Calculations on the gas-phase oxidative addition of HI to Pt(CH$_3$)$_2$(CO)$_2$ to form PtH(CH$_3$)$_2$I(CO)$_2$ with ωB97X-D3(BJ) yield a Hirshfeld stockholder charge of the first reactant's platinum atom of 0.27 e, a separation between the I and H atoms of the second reactant's reacting bond of 1.61 Å, a Mayer's bond order for the reacting iodine-hydrogen bond in the second-listed reactant of 0.99 and a q$_{Hirshfeld}$(I) in reactant 2 of -0.06 e.